DFT results

formula, space group, theory, result
Ba2GaSbS5, "Cmc2_1, orthorhombic", r²SCAN+rVV10, magnitude of the Sb quadrupole coupling constant 239 MHz; highest NQR transition frequency for Sb 71.8 MHz
Li2CaTiO4, "I-42m, tetragonal", r2SCAN meta-GGA, magnitude of the Ca quadrupole coupling constant 1.66 MHz; highest NQR transition frequency for Ca 0.356 MHz; electric field gradient (EFG) Vzz at titanium nuclei 2.00 ×10²¹ V/m²; electric field gradient asymmetry η at the titanium nucleus 0.00; magnitude of the Ti quadrupole coupling constant 11.9 MHz; highest NQR transition frequency for Ti 2.55 MHz
La6CoNiAg2, "R-3, rhombohedral", r2SCAN meta-GGA, magnitude of the Co quadrupole coupling constant 4.73 MHz; highest NQR transition frequency for Co 1.01 MHz; electric field gradient (EFG) Vzz at nickel nuclei 0.36 ×10²¹ V/m²; electric field gradient asymmetry η at the nickel nucleus 0.00; magnitude of the Ni quadrupole coupling constant 1.40 MHz; highest NQR transition frequency for Ni 0.699 MHz
Sc3Mg2Al, P4/mmm, r2SCAN meta-GGA, magnitude of the Al quadrupole coupling constant 3.64 MHz; highest NQR transition frequency for Al 1.09 MHz
Y2CrTcSi2C, Cm, r2SCAN meta-GGA, magnitude of the Tc quadrupole coupling constant 16.6 MHz; highest NQR transition frequency for Tc 2.73 MHz; electric field gradient (EFG) Vzz at carbon nuclei -2.88 ×10²¹ V/m²; electric field gradient asymmetry η at the carbon nucleus 0.58
LaInGe2, "P4_2mc, tetragonal", r2SCAN meta-GGA, magnitude of the In quadrupole coupling constant 197 MHz; highest NQR transition frequency for In 32.5 MHz
hexagonal LiAl2(OH)6Cl, -, r²SCAN+rVV10, magnitude of the Cl quadrupole coupling constant 1.20 MHz; highest NQR transition frequency for Cl 0.601 MHz
CaPtO3, "P6_322, hexagonal", r2SCAN meta-GGA, magnitude of the O quadrupole coupling constant 8.73 MHz; highest NQR transition frequency for O 2.60 MHz
Y2FeGa, "P4/mmm, tetragonal", r2SCAN meta-GGA, magnitude of the Ga quadrupole coupling constant 19.2 MHz; highest NQR transition frequency for Ga 9.59 MHz
RbMo3Se3, "P6_3/m, hexagonal", r2SCAN meta-GGA, magnitude of the Mo quadrupole coupling constant 3.45 MHz; highest NQR transition frequency for Mo 0.954 MHz; electric field gradient (EFG) Vzz at selenium nuclei -9.25 ×10²¹ V/m²; electric field gradient asymmetry η at the selenium nucleus 0.61
Ni3Bi2S2, "R-3m, rhombohedral", r2SCAN meta-GGA, magnitude of the S quadrupole coupling constant 0.342 MHz; highest NQR transition frequency for S 0.171 MHz
CaMnOSe, "Cmc2_1, orthorhombic", r2SCAN meta-GGA, magnitude of the Mn quadrupole coupling constant 71.9 MHz; highest NQR transition frequency for Mn 20.9 MHz; electric field gradient (EFG) Vzz at oxygen nuclei 2.34 ×10²¹ V/m²; electric field gradient asymmetry η at the oxygen nucleus 0.54; magnitude of the O quadrupole coupling constant 1.45 MHz; highest NQR transition frequency for O 0.413 MHz